First-principles data

r2SCAN run on CsKZn2Sb2 (C2/m) finished: calculated energy band gap = 0.9 eV
PBEsol run on LuMnRuSi2 (I-4m2) finished: B0 = 161 GPa
optB88-vdW run on CaAg3Ga2 (P6/mmm) finished: near-Fermi-level density of states (DOS, window half-width ≈ 0.4 eV) = 0.407 states/eV per atom
PBEsol run on Mo3PtSe2S2Te4 (Cm) finished: formation energy per atom = -0.4 eV/atom
HSEsol run on Ti4IrAu (110) (P4/mmm), 6.4 Å film finished: E_vac − EF = 4.1 eV
r2SCAN+SOC run on PtCu3 (Pm-3m), Li_Pt, 1 in 8 finished: substitutional energy = 0.4 eV
r2SCAN run on Rb2HgC4N4 (Fd-3m), P_C, 1 in 16 finished: net spin magnetization integrated over the cell = 1 Bohr magnetons, maximum local spin moment = 0.295 Bohr magnetons
HSEsol+SOC run on MgScNi, thin (001)-oriented layer, about 8 Å thick (on the ordered crystal's own axes) finished: calculated energy band gap = 0.0 eV
WC run on Pt2SnBi (100) (Pmmn), 8.4 Å film (remark: doubtful: it includes the strain energy of another functional's geometry) finished: surface energy = 1.1 J/m^2
r2SCAN run on ThZn4 (I4/mmm) finished: unit cell dimension a = 4.264 angstrom, c-axis lattice parameter = 10.16 angstrom; vs expt.: a = 4.273, c = 10.309 Å (body-centred tetragonal)
PET-MAD-S 1.6 (machine-learned potential) run on InAlBSb3 (Imm2) finished: B0 = 58 GPa
r2SCAN+rVV10 run on CuAu-type NbIr, Ga_Nb, 1 in 16 finished: near-Fermi-level density of states (DOS, window half-width ≈ 0.4 eV) = 0.756 states/eV per atom
r2SCAN+rVV10 run on NaCaCoH6 (110) (F-43m), 9.8 Å film finished: ionization potential = 5.0 eV
vdW-DF3-opt1 run on ordered Hf0.75Ti0.25Se2 (R-3m) (remark: doubtful: the gap is so narrow that the bands may be crossed or inverted) finished: calculated energy band gap = 0.0 eV
r2SCAN run on HoFe3B2 (P6/mmm) finished: total magnetic moment per atom = 1.5 μB per atom
PBEsol run on PtPd3In4 (R3), neutral V_Pt, 32-atom cell (remark: doubtful) finished: near-Fermi-level density of states (DOS, window half-width ≈ 0.4 eV) = 0.306 states/eV per atom
HISS+SOC run on HgAsP (11-20) (R3m), 7.0 Å film finished: calculated smallest direct gap = 0.655 eV
r2SCAN run on Mo6GaSi (Pm-3), As substituting for Si, 1 in 4 finished: near-Fermi-level density of states (DOS, window half-width ≈ 0.4 eV) = 0.456 states/eV per atom
vdW-DF2 run on Cd2ZnS2Te (P3m1), (11-20) surface, 10.4 Å film (remark: doubtful: it includes the strain energy of another functional's geometry) finished: surface energy = 0.2 J/m^2
optPBE-vdW run on Pd2AgSn4 (R-3m) finished: near-Fermi-level density of states (DOS, window half-width ≈ 0.4 eV) = 0.392 states/eV per atom
PBEsol run on Co3PdNi (001) (Cmcm), 8.1 Å film finished: total magnetic moment per atom = 1.2 μB per atom
r2SCAN run on Sr2BiF2 (101) (I4/mmm), 7.8 Å film (remark: doubtful) finished: E_vac − EF = 2.1 eV
HSE06 run on FeCo2NiB4 (Pm), Al_B (site 3 of 4), 1 in 16 finished: near-Fermi-level density of states (DOS, window half-width ≈ 0.4 eV) = 0.089 states/eV per atom
HSE06 run on ThZrTiO6 (010) (Cm), 7.8 Å film finished: electron affinity (EA) = 2.1 eV